Calculated properties

compound, space group, system, functional, formation energy of the donor in its ionized state for E_F at the bottom of the conduction band [eV]
4H-carborundum, -, phosphorus substituting for silicon, "derived from HSE06, and from a hydrogen-like model (on r²SCAN's band mass), and from the study of a defect (r²SCAN, against HSE06's band edges)", 1.76
Te₄ThTl₄, "C2/m, monoclinic", iodine substituting for tellurium, "derived from HSE06, and from a hydrogen-like model (on r²SCAN's band mass), and from the study of a defect (r²SCAN, against HSE06's band edges)", 1.31